compound	space group	system	experiment	functional	calculated E_g^dir [eV]
FrAlPo2	C2/c	(001)-oriented surface, 12.3 Å slab	-	HSE12	2.552
beta-NaFeO2-type lithium thioindate	-	(100)-oriented surface, 10.3 Å slab	bulk LiInS2 (Pna21): band gap 3.56 eV (298 K)	GW (G0W0 from r2SCAN)	3.966
Rb2PdI6	Fm-3m	(111) surface, 6.4 Å film	-	r²SCAN	0.659
CaAl2Te4	P4/nbm	(100) surface, 12.0 Å film	-	GAM	1.567
Ba2YO3F	P4/nmm	(100) surface, 6.5 Å film	-	HSE06	3.385
WMoSSe3	P21/m	-	-	HSE06@PBE	1.707
Sn4GeSSe9	Cm	2D sheet, 1 layer thick	-	rVV10	0.361
Mg2Zn3STe4	R3m	(11-20)-oriented surface, 6.4 Å slab	-	HSE06	2.860
Ge8S3Se3Te2	Cm	2D sheet, 2 ML	-	HSE06	1.472
KInTe2	I4/mcm	(100) surface, 12.8 Å film	-	HSE06	2.146
ordered Hg0.25Zn0.75S	P3m1	(11-20)-oriented surface, 7.7 Å slab	-	r2SCAN+rVV10	2.232
GaO	Imm2	-	-	HSE06	2.849
K2NaGaAs2	-	(010) surface slab, thickness ≈ 7 Å, Cs substituted for the outermost K	-	PBEsol+D3(BJ)	0.611
AgVF6	C2/m	(100)-oriented surface, 3.9 Å slab	-	HSE06	2.235
HfTi2SiO8	Cmm2	(100)-oriented surface, 9.6 Å slab	-	HSE06	2.806
MgAgCl3	P-31m	(10-10) surface, 5.7 Å film	-	PBEsol	3.330
Li2BaAs2	I4/mmm	(100)-oriented surface, 13.5 Å slab	-	HSE06	0.940
Li2TeF6	P-31m	(11-20)-oriented surface, 10.1 Å slab	-	HSEsol	6.017
In2Ga2PSb3	P3m1	(11-20)-oriented surface, 4.3 Å slab	-	HSE06	2.086
CsClF	I4/mmm	(110)-oriented surface, 12.0 Å slab	-	HISS	5.835
1T-calcium iodide	-	2D sheet, 2 ML	-	MGGAC	5.344
CsRbPtC2	P3m1	(11-20) surface, 11.0 Å film	-	PBEsol	0.989
zinc oxide	Pnma	(100)-oriented surface, 8.5 Å slab	bulk ZnO (P63mc): band gap 3.35 eV (300 K)	HSE06	2.844
KLiS	P4/nmm	(100) surface, 8.5 Å film	-	HSE06	3.269